According to r²SCAN+rVV10 with HSE06 band edges, a hafnium vacancy in hafnium(IV) sulfide (HfS2) [P6_3/mmc] has an E_ZPL (hole capture, initial charge -2) of 1.14 eV, a relaxation energy for hole capture in charge state -2 of 0.44 eV, a ⟨ħω⟩ (h⁺ capture, initial q = -2) of 22 meV, a lower bound to the Huang-Rhys S factor for hole capture at a centre in charge state -2 of 20.4, a classical activation barrier to radiationless hole capture at a centre of charge -2 of 0.28 eV and an emission peak energy for radiative hole capture in charge state -2 of 0.70 eV.
At the DD-RSH-CAM level, interstitial H in Mg3HgO4 [Cmmm] (remark: further charges may be stable) shows a charge-state transition level (0/+1) referenced to the VBM of 3.30 eV and a charge-state transition level (0/+1) under the CBM of 0.00 eV.
At the HSE06 level, Pd on Ta's site in Ta2Pd3Se8 [Pbam] shows a charge-state transition level (0/+1) referenced to the VBM of 0.38 eV, a charge-state transition level (0/+1) under the CBM of 0.86 eV, a charge-state transition level (-1/0) referenced to the VBM of 0.70 eV, a charge-state transition level (-1/0) under the CBM of 0.53 eV, a charge-state transition level (-2/-1) referenced to the VBM of 1.21 eV and a charge-state transition level (-2/-1) under the CBM of 0.02 eV.
According to r2SCAN, the (101) surface of Y5Pt2Sb [I4/mcm] (ending in half a plane of Y over Y and Pt) has a direction-averaged surface stress (tensile positive) of 0.5 N/m.
At the HSE06 level, a defect pair of an oxygen interstitial and a tantalum-for-zirconium substitution in monoclinic zirconium(IV) oxide [P2_1/c] shows an association energy (positive means attraction) for Ta_{Zr}^{•} + O_{i}^{•} ⇌ (Ta_{Zr}–O_{i})^{••} of -0.17 eV and an association energy (positive means attraction) for Ta_{Zr}^{•} + O_{i}′′ ⇌ (Ta_{Zr}–O_{i})′ of 0.43 eV.
According to r²SCAN+rVV10 with HSE06 band edges, an antimony vacancy in indium aluminum antimonide (In2AlSb3) [I-4m2] (direct coordinates 0 0.5 0.25, Wyckoff symbol 2c) (remark: further charges may be stable) has a ZPL of the conduction-band-to-defect transition (initial charge state +1) of 0.62 eV, a Franck–Condon shift for electron capture at charge +1 of 0.41 eV, a mean energy of the phonons coupled to electron capture by a center of charge +1 of 9 meV, a lower bound on the Huang–Rhys factor S for electron capture in charge state +1 of 47.1 and a classical barrier height E_b for radiationless electron capture at defect charge +1 of 0.03 eV.
According to r²SCAN+rVV10 with HSE06 band edges, a chlorine-for-sulfur substitution in titanium disulphide (TiS2) [R-3m] (at the chemical potential limit most favorable to the defect) has a formation energy in the +1 charge state with the Fermi level at the valence band maximum of -0.20 eV and a formation energy in the 0 charge state with the Fermi level at the valence band maximum of 0.45 eV.
According to r2SCAN, the (10-11) surface of YNb3S6 [P63/mcm] (ending in half a plane of Nb over S, S, Nb, S and Y, from the bulk band edges) has an ionization potential (IP) of 4.2 eV.